{"formula": "am-InGaZnO4", "case": "O atom (of a hydroxyl; neighbours In at 2.12 Å (which has 6 O), In at 2.13 Å (6 O); H at 0.963 Å; 0.96 Å from the defect) at interstitial H (charge +1; as a hydroxyl; nearest metals In at 2.6 Å, In at 2.7 Å, Ga at 3.0 Å, Ga at 3.0 Å and Zn at 3.4 Å)", "xc": "r²SCAN with a full core hole", "remark": "such values missed their lab check; a learned potential made the glass", "ΔE_onset (O K-edge XAS, relative to the same atom without the defect) [eV]": 1.46, "ΔE_centroid (O K-edge XAS, relative to the same atom without the defect) [eV]": 0.96}
{"formula": "CHCHCHC(C)CH(ads) → CHCHCH(ads) + CHCC(ads) on δ-Ni2Si(100) with Ni termination, axes b < a < c", "xc": "harmonic transition-state theory on r²SCAN+rVV10//rev-vdW-DF2", "remark": "the same calculation in rev-vdW-DF2 missed its lab check on barriers", "log10 k_fwd (s⁻¹) at 200 °C": -1.1, "log10 k_fwd (s⁻¹) at 300 °C": 1.5, "log10 k_fwd (s⁻¹) at 400 °C": 3.3, "log₁₀(k_−1/s⁻¹), reverse step, per site with θ = 1 for each reacting adsorbate, T = 300 °C": 0.8}
{"formula": "(0001) surface of β-Si3N4 with NH2 and NH coverages of 6.0 and 6.0 nm⁻²", "case": "Si atom (in Cl2Si; bonded to 2 Cl, and to N of the surface) of the adsorbed product of the step N-SiCl3* + H → N-SiCl2* + HCl (earlier: SiCl4 binds at N-H and loses Cl as HCl), adsorbed at a surface density of 0.67 × 10¹⁴ per cm²", "xc": "r²SCAN ΔSCF on r²SCAN+rVV10 geometries", "remark": "not checked against measurements; the product may have lower forms; less sure, as electrons probably drifted into a level that the hole pulls down", "Si 2p3/2 binding energy shift relative to Si bonded to 4 Cl in gas-phase SiCl4 [eV]": -3.88, "final-state contribution to the Si 2p3/2 core-level shift relative to Si bonded to 4 Cl in gas-phase SiCl4 [eV]": -1.27}
{"formula": "gaseous Rh(cod)", "case": "name: (1,5-cyclooctadiene)rhodium", "xc": "binary-encounter-Bethe (BEB) theory on Hartree-Fock orbitals with an ωB97M-V threshold", "remark": "not checked against measurements; Hartree-Fock's electronic state may differ from DFT's", "total electron-impact ionization cross section at 50 eV [Å²]": 25.0, "total electron-impact ionization cross section at 70 eV [Å²]": 26.3, "total electron-impact ionization cross section at 100 eV [Å²]": 25.6, "total electron-impact ionization cross section at 200 eV [Å²]": 20.4, "total electron-impact ionization cross section at 500 eV [Å²]": 12.0, "total electron-impact ionization cross section at 1000 eV [Å²]": 7.32}